Simulation summary

monoclinic Zn$_2$SnAs$_3$ (Cm), Cm order by HSE06 → density of states within about 0.4 eV of the Fermi energy 0.314 states/eV per atom
monoclinic SnGeSi$_7$C$_3$ (Cm) by MGGAC → density of states within about 0.4 eV of the Fermi energy 0.143 states/eV per atom
orthorhombic IrGa (Pnma) by SCAN → density of states within about 0.4 eV of the Fermi energy 0.507 states/eV per atom
hexagonal Zr$_5$Ge$_3$ (P6$_3$/mcm), at 3 GPa by r²SCAN → density of states within about 0.4 eV of the Fermi energy 0.479 states/eV per atom
triclinic Co$_2$Cu$_2$NiAl$_5$ (P$\bar{1}$) by r²SCAN+rVV10 → density of states within about 0.4 eV of the Fermi energy 0.436 states/eV per atom
tetragonal VSn$_4$ (I$\bar{4}$2m), -1% uniaxial strain along [100] by r²SCAN → density of states within about 0.4 eV of the Fermi energy 0.399 states/eV per atom
tetragonal PI$_5$ (P4/nmm) by BEEF-vdW (remark: doubtful: it relaxed to a cell whose proportions differ from the given one's by over 8%) → density of states within about 0.4 eV of the Fermi energy 0.870 states/eV per atom
LuSe5 (Cmcm), at 1.5 GPa by rev-vdW-DF2 → density of states within about 0.4 eV of the Fermi energy 0.477 states/eV per atom
trigonal Ir$_7$Ge$_2$Si$_2$ (P3m1), on the lattice of Ni7Ge2Si2 by vdW-DF-C09 → density of states within about 0.4 eV of the Fermi energy 0.410 states/eV per atom
cubic BaCu$_3$O$_4$ (Pm$\bar{3}$n) by LDA (VWN) → density of states within about 0.4 eV of the Fermi energy 0.666 states/eV per atom
monoclinic RuBC (P2$_1$/m) by optB86b-vdW → density of states within about 0.4 eV of the Fermi energy 0.424 states/eV per atom
monoclinic Ge$_5$Si$_7$C$_4$ (Pm) by PBEsol → density of states within about 0.4 eV of the Fermi energy 0.115 states/eV per atom